DFT results

The reaction C2H5* → H* + C2H4(g) (β-hydride elimination; the group's β H atom goes to a surface As atom that is bonded to its site) at two atoms of one trimer (As-C2H5 and bare As) on otherwise clean InAs(111)B-2×2 (cell cross-section 1.92 nm² parallel to the surface) was studied in r²SCAN+rVV10 (remark: other bonds change too; the saddle covers only part of the step; the surface rearranged as it relaxed), where its d(H–As) at the TS (bond formed) equals 1.72 Å, its R(C-H) in the transition-state geometry, bond broken equals 1.47 Å, its TS bond length of the shorter of the two As–C bonds that are cleaved equals 3.89 Å, its TS bond length of the longer of the two As–C bonds that are cleaved equals 4.11 Å and its minimum possible magnitude of the imaginary frequency at the saddle point equals 1142 cm^-1.